Simulation summary

amorphous In-Zn oxide (In:Zn = 1:2), Zn atom (bonded to 4 O; 2.85 Å from the defect) at an O vacancy holding one H (charge +1; as H on metal; the missing O was bonded to 2 In and 2 Zn; nearest metals Zn at 1.9 Å, In at 2.0 Å, Zn at 2.3 Å, In at 2.4 Å and Zn at 3.3 Å) / r2SCAN meta-GGA (remark: such values missed their lab check; a learned potential made the glass) / ⁶⁷Zn quadrupole coupling constant (C_Q): 29.4 MHz / electric-field-gradient (EFG) asymmetry η: 0.73
a-Ga-Zn-O (cation ratio Ga:Zn = 1:2), Zn atom (with a share of the trapped electrons; neighbours O at 1.86 and 1.99 Å; nearest metal Ga at 2.37 Å; 1.39 Å from the defect) at an O vacancy (charge 0; the missing O was bonded to 1 Ga and 3 Zn; nearest metals Zn at 1.4 Å, Ga at 1.7 Å, Zn at 2.5 Å, Zn at 2.7 Å and Zn at 2.8 Å) / HSE06 on r2SCAN geometries (remark: such values missed their lab check; a learned potential made the glass) / ⁶⁷Zn quadrupole coupling constant (C_Q): 49.8 MHz / electric-field-gradient (EFG) asymmetry η: 0.68
a-InGaZnO (In:Ga:Zn = 1:4:1), Zn atom (bonded to 5 O; to 4 O without the defect; 3.37 Å from the defect) at an O vacancy (charge +2; the missing O was bonded to 1 In, 1 Ga and 1 Zn; nearest metals Ga at 2.0 Å, Zn at 2.3 Å, In at 2.8 Å, Ga at 3.1 Å and Zn at 3.1 Å) / LAK on r2SCAN geometries (remark: such values missed their lab check; a learned potential made the glass; includes a lasting rearrangement of the glass) / ⁶⁷Zn quadrupole coupling constant (C_Q): -13.0 MHz
a-In-Zn-O (cation ratio In:Zn = 1:3), Zn atom (bonded to 4 O; 3.74 Å from the defect) at an O vacancy holding two H (charge 0; as two H on metals; the missing O was bonded to 3 In and 1 Zn; nearest metals In at 1.7 Å, Zn at 2.3 Å, In at 2.4 Å, In at 2.7 Å and In at 3.6 Å) / r2SCAN meta-GGA (remark: such values missed their lab check; a learned potential made the glass; the sign means little, as η is near 1) / ⁶⁷Zn quadrupole coupling constant (C_Q): -22.8 MHz / electric-field-gradient (EFG) asymmetry η: 0.91
a-InGaZnO (In:Ga:Zn = 1:3:6), Zn atom (bonded to 3 O and 1 H; to 4 O without the defect; 2.03 Å from the defect) at an O vacancy holding one H (charge +1; as H on metal; the missing O was bonded to 1 Ga and 3 Zn; nearest metals Ga at 1.8 Å, Zn at 2.0 Å, Zn at 2.3 Å, Zn at 2.8 Å and Ga at 3.4 Å) / LAK on r2SCAN geometries (remark: such values missed their lab check; a learned potential made the glass) / ⁶⁷Zn quadrupole coupling constant (C_Q): 37.7 MHz
amorphous In-Ga-Zn oxide (In:Ga:Zn = 2:1:3), Zn atom (bonded to 5 O; 2.81 Å from the defect) at interstitial H (charge +1; as a hydroxyl; nearest metals In at 2.7 Å, In at 2.8 Å, Zn at 2.8 Å, Zn at 2.8 Å and Ga at 3.1 Å) / LAK on r2SCAN geometries (remark: such values missed their lab check; a learned potential made the glass; includes a lasting rearrangement of the glass) / ⁶⁷Zn quadrupole coupling constant (C_Q): -24.3 MHz
amorphous Ga-Zn oxide (Ga:Zn = 1:5), Zn atom (bonded to 3 O at 1.88 to 1.90 Å), defect-free, quenched sample 4 / LAK on r2SCAN geometries (remark: such values missed their lab check; a learned potential made the glass) / ⁶⁷Zn quadrupole coupling constant (C_Q): 57.7 MHz
a-InGaZnO (In:Ga:Zn = 1:3:2), Zn atom (bonded to 4 O; 2.42 Å from the defect) at interstitial H (charge -1; as a hydroxyl; nearest metals Zn at 2.3 Å, Zn at 2.4 Å, Ga at 2.6 Å, In at 2.6 Å and In at 3.0 Å) / HSE06 on r2SCAN geometries (remark: such values missed their lab check; a learned potential made the glass; metals trap two of the electrons, and in HSE06 such forms are almost never as stable as charge +1) / ⁶⁷Zn quadrupole coupling constant (C_Q): -34.7 MHz
a-InGaZnO (In:Ga:Zn = 2:3:1), Zn atom (bonded to 4 O at 1.94 to 2.10 Å), non-defective cell, melt-quench realization 4 / LAK on r2SCAN geometries (remark: such values missed their lab check; a learned potential made the glass) / ⁶⁷Zn quadrupole coupling constant (C_Q): 21.7 MHz
amorphous In-Ga-Zn oxide (In:Ga:Zn = 5:1:6), Zn atom (bonded to 4 O at 1.91 to 2.04 Å), defect-free, quenched sample 5 / r2SCAN with semicore states (remark: such values missed their lab check; a learned potential made the glass) / ⁶⁷Zn quadrupole coupling constant (C_Q): 16.8 MHz
a-Ga-Zn-O (cation ratio Ga:Zn = 5:1), Zn atom (bonded to 4 O; 3.60 Å from the defect) at interstitial H (charge -1; as H on metal; nearest metals Ga at 1.5 Å, Zn at 2.2 Å, Ga at 2.7 Å, Ga at 3.0 Å and Ga at 3.3 Å) / HSE06 on r2SCAN geometries (remark: such values missed their lab check; a learned potential made the glass; usually not the lowest form at this charge; includes a lasting rearrangement of the glass) / ⁶⁷Zn quadrupole coupling constant (C_Q): -11.5 MHz
a-In-Zn-O (cation ratio In:Zn = 1:1), Zn atom (neighbours O at 1.85, 1.93 and 2.02 Å; H at 1.86 Å; nearest metal Zn at 2.84 Å; 1.86 Å from the defect) at an O vacancy holding one H (charge +1; as H on metal; the missing O was bonded to 1 In and 3 Zn; nearest metals In at 1.8 Å, Zn at 2.1 Å, Zn at 2.3 Å, Zn at 3.1 Å and Zn at 3.3 Å) / HSE06 on r2SCAN geometries (remark: such values missed their lab check; a learned potential made the glass; includes a lasting rearrangement of the glass) / ⁶⁷Zn quadrupole coupling constant (C_Q): -32.6 MHz / electric-field-gradient (EFG) asymmetry η: 0.63